GaIr₃YGd (#160), at 4 GPa by PET-OMat-S (machine-learned potential) -> lowest optical phonon frequency at Γ (imaginary shown as negative) 55.50 1/cm
PbSnHg₂As₄ (#121) by GGA-PBEsol -> lowest optical phonon frequency at Γ (imaginary shown as negative) 15.90 1/cm
TaZrSeTe₃ (#156), +1% biaxial strain in the (0001) plane by rev-vdW-DF2 -> lowest optical phonon frequency at Γ (imaginary shown as negative) 22.15 1/cm
RuCo2Ag (P3m1) by r²SCAN -> lowest optical phonon frequency at Γ (imaginary shown as negative) 62.76 1/cm
Cd₂BeSe₃ (#156) by PET-OMAD-S (machine-learned potential) -> lowest optical phonon frequency at Γ (imaginary shown as negative) 23.87 1/cm, average lattice thermal conductivity at 300 K 3.172 W m-1 K-1, phonon thermal conductivity κ_ph in the plane normal to c at 300 K 3.327 W m-1 K-1, phonon thermal conductivity along the c-axis at 300 K 2.863 W m-1 K-1, average lattice thermal conductivity of the isotopically pure crystal at 300 K 3.232 W m-1 K-1
AlB₃N₃As (#160) by GFN1-xTB (tight binding) -> lowest optical phonon frequency at Γ (imaginary shown as negative) 95.43 1/cm
Ni2CuMg3 (P-3m1) by EAM (force field) -> lowest optical phonon frequency at Γ (imaginary shown as negative) 61.08 1/cm
CaAu2Te2 (P-3m1) by rev-vdW-DF2 -> lowest optical phonon frequency at Γ (imaginary shown as negative) 35.99 1/cm
Mg₃Cd₃Se₅Te (#156) by r²SCAN -> lowest optical phonon frequency at Γ (imaginary shown as negative) 22.34 1/cm
Bi₂Sr₂RbCs (#99) by PET-MAD-S 1.6 (machine-learned potential) -> lowest optical phonon frequency at Γ (imaginary shown as negative) 35.24 1/cm
NbHf₂C₃ (#164), +1.6% uniaxial strain along [0001], other dimensions held by MACE-MPA-0 (machine-learned potential) -> lowest optical phonon frequency at Γ (imaginary shown as negative) 111.2 1/cm
Cu2ZnSnS4 (I-4), +1.2% biaxial strain in the (001) plane by r²SCAN -> lowest optical phonon frequency at Γ (imaginary shown as negative) 76.39 1/cm
BaAl₂O₄ (barium aluminate) (#40) by r2SCAN+D4 -> lowest optical phonon frequency at Γ (imaginary shown as negative) 37.24 1/cm, orientationally averaged electronic relative permittivity ε_r,∞ 2.876, long-wavelength refractive index n_∞ averaged over polarisation directions 1.696 [experiment: BaAl2O4 (P63): refractive index = 1.683 (at 589 nm)]
Ti₂Se₃ (#167) by MACE-MPA-0 (machine-learned potential) -> lowest optical phonon frequency at Γ (imaginary shown as negative) 60.54 1/cm
CoNb₂ (#140) by PET-OMat-S (machine-learned potential) -> lowest optical phonon frequency at Γ (imaginary shown as negative) 134.1 1/cm
SrRuZnH6 (R3m) by r²SCAN -> lowest optical phonon frequency at Γ (imaginary shown as negative) 67.48 1/cm
Nb₂TaSb₃ (#44), at 1.5 GPa by r²SCAN -> lowest optical phonon frequency at Γ (imaginary shown as negative) 42.78 1/cm
ordered In₀.₂₅Ga₀.₇₅P (#156) by LDA -> lowest optical phonon frequency at Γ (imaginary shown as negative) 50.90 1/cm
CaSiF₆ (calcium hexafluorosilicate) (#148) by r2SCAN+D3(BJ)-ATM -> lowest optical phonon frequency at Γ (imaginary shown as negative) 111.2 1/cm, orientationally averaged electronic relative permittivity ε_r,∞ 1.929, long-wavelength refractive index n_∞ averaged over polarisation directions 1.389, n_e − n_o 0.006
ordered Sn₀.₅Si₀.₅O₂ (#31) by r²SCAN -> lowest optical phonon frequency at Γ (imaginary shown as negative) 129.2 1/cm, average lattice thermal conductivity at 300 K 15.85 W m-1 K-1, average lattice thermal conductivity of the isotopically pure crystal at 300 K 16.23 W m-1 K-1
PdRbCsH₄ (#47) by SevenNet-l3i5 (machine-learned potential) -> lowest optical phonon frequency at Γ (imaginary shown as negative) 43.34 1/cm
AlGaNbTi (#47) by HSE -> lowest optical phonon frequency at Γ (imaginary shown as negative) 169.3 1/cm
GaZnTi₂ (#123) by HSE -> lowest optical phonon frequency at Γ (imaginary shown as negative) 132.7 1/cm
ordered Sr₀.₈Ba₀.₂O (#139) by MACE-MPA-0 (machine-learned potential) -> lowest optical phonon frequency at Γ (imaginary shown as negative) 63.69 1/cm
α-VSr₂O₄, +3% biaxial strain in the (001) plane, other dimensions held by r²SCAN -> lowest optical phonon frequency at Γ (imaginary shown as negative) -82.32 1/cm
GaBAs₂ (#160), at 5 GPa by HSE -> lowest optical phonon frequency at Γ (imaginary shown as negative) 88.37 1/cm
Cs2NaZnF6 (Fm-3m) by HSE -> lowest optical phonon frequency at Γ (imaginary shown as negative) -243.6 1/cm
Zn₃CdGeO₆ (#160) by SevenNet-0+D3(BJ) (machine-learned potential) -> lowest optical phonon frequency at Γ (imaginary shown as negative) 37.91 1/cm
zinc-blende aluminum phosphide (#216), +1.2% uniaxial strain along [111] by r²SCAN -> lowest optical phonon frequency at Γ (imaginary shown as negative) 432.4 1/cm, orientationally averaged electronic relative permittivity ε_r,∞ 7.335, long-wavelength refractive index n_∞ averaged over polarisation directions 2.708, n_e − n_o 0.016 [experiment: unstrained AlP (cubic, F-43m): electronic permittivity = 7.4; unstrained AlP (zincblende, F-43m): refractive index = 3 (300 K)]
Ni₂La₂SiAs (#187) by SevenNet-l3i5 (machine-learned potential) -> lowest optical phonon frequency at Γ (imaginary shown as negative) 61.30 1/cm
Au₂NbCd (#123) by optB86b-vdW -> lowest optical phonon frequency at Γ (imaginary shown as negative) 72.62 1/cm
AlBP₂ (#156), at 1.5 GPa by GGA-PBEsol -> lowest optical phonon frequency at Γ (imaginary shown as negative) 116.2 1/cm, average lattice thermal conductivity at 300 K 60.11 W m-1 K-1, phonon thermal conductivity κ_ph in the plane normal to c at 300 K 63.84 W m-1 K-1, phonon thermal conductivity along the c-axis at 300 K 52.64 W m-1 K-1, average lattice thermal conductivity of the isotopically pure crystal at 300 K 60.99 W m-1 K-1